* a-In–Ga–Zn–O with cation ratio In:Ga:Zn = 1:1:4, O atom (neighbours Ga at 1.92 Å (which has 4 O), Zn at 2.02 Å (4 O), Zn at 2.03 Å (3 O), Zn at 2.10 Å (5 O); 2.88 Å from the defect) at an O vacancy (charge +1; the missing O was bonded to 1 In and 3 Zn; nearest metals Zn at 1.7 Å, Zn at 1.9 Å, In at 2.1 Å, Zn at 2.5 Å and Ga at 3.6 Å): r2SCAN (remark: a learned potential made the glass; it may ionize in a larger cell; this form is never the stable one in HSE06) integrated s spin density within the atom's PAW sphere 0.006 electrons, p-projected spin density integrated over the atomic PAW sphere 0.039 electrons
* a-In–Ga–Zn–O with cation ratio In:Ga:Zn = 1:3:6, Zn atom (neighbours O at 1.93, 1.98, 2.07 and 2.09 Å; H at 1.83 Å; nearest metal Ga at 2.84 Å; 1.83 Å from the defect) at interstitial H (charge 0; as H on metal; nearest metals Zn at 1.8 Å, Zn at 1.8 Å, Ga at 2.9 Å, Ga at 2.9 Å and Zn at 3.2 Å): r2SCAN (remark: a learned potential made the glass; the structure isn't a minimum in HSE06; this form is never the stable one in HSE06) integrated s spin density within the atom's PAW sphere -0.010 electrons, p-projected spin density integrated over the atomic PAW sphere -0.001 electrons, on-site d spin population (PAW sphere) 0.046 electrons